| Crystal | Symmetry | Case | measured | Theory | Remark | Result |
|---|---|---|---|---|---|---|
| In5GaP3As3 | Cm | neutral Ga-on-P antisite (site 1 of 3), 36-atom cell | - | r²SCAN | - | mean outward displacement of first-shell atoms from the defect site 0.040 Å; largest displacement of a host atom 0.072 Å |
| Ga5Al2N5P2 | P1 | neutral Ga-on-Al antisite (3-fold site), 28-atom cell | - | HSE06 | - | theoretical largest E_g near the Fermi energy 0.924 eV; theoretical energy gap between occupied and unoccupied states 0.924 eV |
| ordered Li4OBr1.5Cl0.5 | Amm2, No. 38 | - | - | CAM-B3LYP | - | theoretical band gap 9.27 eV |
| NaLi2Sb | Fm-3m, No. 225 | neutral Li antisite on the Sb site, 32-atom cell | - | HSE06 | doubtful | total magnetic moment per cell 0.250 μ_B; maximum site-projected spin moment 0.008 μ_B |
| YMnPt6 | P4/mmm, No. 123 | - | - | r²SCAN | - | electronic DOS in a window of about ±0.4 eV centered on the Fermi energy 0.674 states/eV per atom; spin polarization near the Fermi level 7.85 %; maximum site-projected spin moment 4.080 μ_B |
| VCrIr6 | P-6m2, No. 187 | neutral vanadium antisite on the Ir site (site 1 of 2), 24-atom cell, from the pure elements | - | LDA | doubtful: it includes the strain energy of another functional's geometry | E_f -0.17 eV |
| VPd3 | Pm-3m, No. 221 | substitutional Pb impurity at the vanadium site, 25% Pb | - | HSE06 | not the ground state | electronic DOS in a window of about ±0.4 eV centered on the Fermi energy 0.477 states/eV per atom; spin polarization near the Fermi level 40.59 %; total magnetic moment per cell 5.892 μ_B; maximum site-projected spin moment 2.091 μ_B |
| SrAu4ZnIn | I-4m2, No. 119 | - | - | PBEsol | - | ΔE_f -0.44 eV per atom |
| (101) MoAl4 surface | I4/m, No. 87 | 12.4 Å film | - | optB88-vdW | - | workfunction 4.29 eV |
| 3C-silicon carbide | - | - | band gap 2.3 eV (3C, indirect) | HSE06 | - | theoretical largest E_g near the Fermi energy 2.226 eV; theoretical energy gap between occupied and unoccupied states 2.226 eV |
| (001) AuAgSn2 surface | P21/m, No. 11 | 21.1 Å film | - | PET-MAD-S 1.6 (machine-learned potential) | - | γ_surf 0.50 J m⁻² |
| Pd2AuAgSn4 | P-3m1, No. 164 | neutral missing Au atom, 32-atom cell, from the pure elements | - | rev-vdW-DF2 | doubtful: it includes the strain energy of another functional's geometry | E_f 0.60 eV |
| CuSiO3 (copper metasilicate) | Pmma, No. 51 | - | - | PBEsol+SOC | not the ground state | maximum site-projected spin moment 0.634 μ_B; max. abs. orbital moment on a single atom 0.064 μ_B |
| Cs2SeO3 (cesium selenite) | P-3m1, No. 164 | - | - | HSE06+BSE | - | ground-state direct-exciton binding energy 1.792 eV; E_opt (first bright exciton) 3.801 eV; n_BSE(589 nm) 1.784 |
| BeHg3S4 | Amm2, No. 38 | - | - | mBEEF | - | ΔE_f -0.31 eV per atom |
| ordered PtSe1.5S0.1Te0.4 | P1, No. 1 | - | - | HSEsol | - | electronic DOS in a window of about ±0.4 eV centered on the Fermi energy 0.177 states/eV per atom |
| Sr2AgGa3Ge4 | C222, No. 21 | substitutional Sb impurity at the Ge site (site 1 of 3), 1 in 12 | - | PBEsol | - | electronic DOS in a window of about ±0.4 eV centered on the Fermi energy 0.320 states/eV per atom |
| KInO2 | P63/mmc | (11-20) surface, 8.3 Å film | - | PBEsol | - | E_vac − E_CBM 2.38 eV |
| (110) NbVRu2 surface | P4/mmm, No. 123 | 4.1 Å film | - | LDA | - | electronic DOS in a window of about ±0.2 eV centered on the Fermi energy 1.470 states/eV per atom |
| CaZn2AlSi | - | (100) thin film, about 12 Å thick ({100} on the underlying tetragonal axes), with Li for the outermost Ca | - | HSE06 | - | workfunction 4.34 eV |
| ScRuPtSn | I-4m2, No. 119 | substitutional Sb impurity at the Sn site, 1 in 8 | - | MACE-MPA-0 (machine-learned potential) | - | substitution energy E_sub 0.46 eV |
| Hf4C3N | - | (110) thin film, about 11 Å thick ({100} on the underlying cubic axes) | - | HSE06 | - | theoretical band gap 0.00 eV |
| ZrV2SnSe8 | C2, No. 5 | 2D sheet, 2 layers | - | rVV10 | - | magnetic moment per atom 0.13 μB/atom |
| (100) GaAl2BN4 surface | I-4, No. 82 | 10.6 Å film | - | PBEsol+D3 | doubtful: the gap is so narrow that the bands may be crossed or inverted | theoretical min. direct gap 0.124 eV |